Calculations on the TiWRe2(110) surface (Fm-3m, cubic) with RPBE yield an adsorption energy of atomic hydrogen at the GGA-RPBE level of -0.81 eV, an adsorption energy of atomic chlorine at the GGA-RPBE level of -1.64 eV and a RPBE adsorption energy difference E_ads(H) − E_ads(Cl) of 0.84 eV.

With RPBE, we obtain for TaNbW2 (Immm) an adsorption energy of atomic hydrogen at the GGA-RPBE level of -0.86 eV and an adsorption energy of atomic nitrogen at the GGA-RPBE level of -1.90 eV.

With RPBE, we obtain for the PtGe4(010) surface (Ccce, orthorhombic) an adsorption energy of atomic hydrogen at the GGA-RPBE level of 0.09 eV.

With RPBE, we obtain for the ZnInGeAs3(110) surface (I-42d, tetragonal) (remark: relaxed again to a volume 9% larger than its try's) an adsorption energy of atomic hydrogen at the GGA-RPBE level of -0.01 eV.

Calculations on the BaSrRuO4(001) surface (I4mm, tetragonal) with RPBE yield an adsorption energy of atomic hydrogen at the GGA-RPBE level of -0.537 eV.

With RPBE, we obtain for Pd6Pt3Ga (P21/m, monoclinic) an adsorption energy of atomic hydrogen at the GGA-RPBE level of -0.46 eV, an adsorption energy of atomic sulfur at the GGA-RPBE level of -1.591 eV and a RPBE adsorption energy difference E_ads(H) − E_ads(S) of 1.13 eV.

Calculations on the (001) surface of Ti4Zn3Ga (Pmmm) with RPBE yield an adsorption energy of atomic hydrogen at the GGA-RPBE level of -0.52 eV, a RPBE adsorption energy of OH of -1.342 eV and a ΔE(*H) − ΔE(*OH) (GGA-RPBE) of 0.82 eV.

Calculations on the (110) surface of Al2GeTe (I-42d) with RPBE yield an adsorption energy of atomic hydrogen at the GGA-RPBE level of 0.10 eV.

With RPBE, we obtain for the Ba2PdGa(0001) surface (R3m, rhombohedral) an adsorption energy of atomic hydrogen at the GGA-RPBE level of -0.29 eV.

With RPBE, we obtain for the TaRu6Ga5(010) surface (Cmmm, orthorhombic) an adsorption energy of atomic hydrogen at the GGA-RPBE level of -0.35 eV, an adsorption energy of atomic sulfur at the GGA-RPBE level of -1.474 eV and a RPBE adsorption energy difference E_ads(H) − E_ads(S) of 1.12 eV.

Calculations on La2GeS (I41/amd, tetragonal) with RPBE yield an adsorption energy of atomic hydrogen at the GGA-RPBE level of 0.06 eV.

With RPBE, we obtain for the (010) surface of NaSrFe4As4 (Cmmm) an adsorption energy of atomic hydrogen at the GGA-RPBE level of 0.08 eV, a RPBE adsorption energy of OH of -1.23 eV and a ΔE(*H) − ΔE(*OH) (GGA-RPBE) of 1.31 eV.

Calculations on the D022 titanium trialuminide(112) surface with RPBE yield an adsorption energy of atomic hydrogen at the GGA-RPBE level of -0.39 eV, a RPBE adsorption energy of OH of -0.99 eV and a ΔE(*H) − ΔE(*OH) (GGA-RPBE) of 0.60 eV.

With RPBE, we obtain for the PtSi2(111) surface (Fm-3m, cubic) an adsorption energy of atomic hydrogen at the GGA-RPBE level of -0.26 eV, a RPBE adsorption energy of CO of -0.13 eV and a ΔE(*H) − ΔE(*CO) (GGA-RPBE) of -0.13 eV.

Calculations on the BaPdIn2Ge(112) surface (I4mm, tetragonal) with RPBE yield an adsorption energy of atomic hydrogen at the GGA-RPBE level of -0.26 eV, a RPBE adsorption energy of OH of -0.47 eV and a ΔE(*H) − ΔE(*OH) (GGA-RPBE) of 0.22 eV.

With RPBE, we obtain for the Fe12SiB5(111) surface (Immm, orthorhombic) an adsorption energy of atomic hydrogen at the GGA-RPBE level of -0.558 eV.

Calculations on the Ba2Pt3(010) surface (Cmce, orthorhombic) with RPBE yield an adsorption energy of atomic hydrogen at the GGA-RPBE level of -0.275 eV, a RPBE adsorption energy of CO of -1.45 eV and a ΔE(*H) − ΔE(*CO) (GGA-RPBE) of 1.17 eV.

Calculations on Hf3Zr2Ge3 (Cmcm) (slab: large) with RPBE (remark: −1.10 eV and −1.08 eV on other faces) yield an adsorption energy of atomic hydrogen at the GGA-RPBE level of -1.35 eV.

With RPBE, we obtain for the Hg4CdS5(11-20) surface (P3m1, trigonal) (remark: relaxed again to a volume 9% larger than its try's) an adsorption energy of atomic hydrogen at the GGA-RPBE level of 0.26 eV.

Calculations on the (010) surface of Mg2HgTe3 (Cc) with RPBE (remark: relaxed again to a volume 8% larger than its try's) yield an adsorption energy of atomic hydrogen at the GGA-RPBE level of 1.27 eV.

Calculations on the In3AlP4(100) surface (P-43m, cubic) with RPBE yield an adsorption energy of atomic hydrogen at the GGA-RPBE level of 0.11 eV.

With RPBE, we obtain for the HfZr4C4(001) surface (I4/m, tetragonal) an adsorption energy of atomic hydrogen at the GGA-RPBE level of -0.93 eV.

Calculations on the Mg3ZnN(100) surface (Pm-3m, cubic) with RPBE yield an adsorption energy of atomic hydrogen at the GGA-RPBE level of -0.43 eV.

With RPBE, we obtain for the MgCu3(10-10) surface (P63/mmc, hexagonal) (slab: large) an adsorption energy of atomic hydrogen at the GGA-RPBE level of -0.258 eV.

Calculations on Ho2MgSi2 (P4/mbm, tetragonal) with RPBE yield an adsorption energy of atomic hydrogen at the GGA-RPBE level of -0.82 eV, a RPBE adsorption energy of CH3 of 0.17 eV and a ΔE(*H) − ΔE(*CH3) (GGA-RPBE) of -0.99 eV.

With RPBE, we obtain for the Cu3Au-type MnPt3(111) surface (slab: large) an adsorption energy of atomic hydrogen at the GGA-RPBE level of -0.382 eV, a RPBE adsorption energy of CO of -1.47 eV and a ΔE(*H) − ΔE(*CO) (GGA-RPBE) of 1.09 eV.

Calculations on the (010) surface of MoGa2 (Cmcm) with RPBE yield an adsorption energy of atomic hydrogen at the GGA-RPBE level of -0.07 eV, a RPBE adsorption energy of OH of 0.318 eV and a ΔE(*H) − ΔE(*OH) (GGA-RPBE) of -0.39 eV.

Calculations on the Ti2SiC MAX phase(10-10) surface with RPBE yield an adsorption energy of atomic hydrogen at the GGA-RPBE level of 0.03 eV.

With RPBE, we obtain for the Nb4Sn3(001) surface (I4/mmm, tetragonal) (slab: large) an adsorption energy of atomic hydrogen at the GGA-RPBE level of -0.12 eV.

Calculations on the Sr2Rh3Ge5(010) surface (Ibam, orthorhombic) with RPBE yield an adsorption energy of atomic hydrogen at the GGA-RPBE level of -0.059 eV, a RPBE adsorption energy of CO of -0.95 eV and a ΔE(*H) − ΔE(*CO) (GGA-RPBE) of 0.89 eV.

Calculations on the MnCoGa(11-20) surface (P3m1, trigonal) (slab: large) with RPBE yield an adsorption energy of atomic hydrogen at the GGA-RPBE level of -0.50 eV, an adsorption energy of atomic nitrogen at the GGA-RPBE level of -0.37 eV and a RPBE adsorption energy difference E_ads(H) − E_ads(N) of -0.129 eV.

With RPBE, we obtain for the NiCuSb2(10-10) surface (P-3m1, trigonal) an adsorption energy of atomic hydrogen at the GGA-RPBE level of 0.157 eV.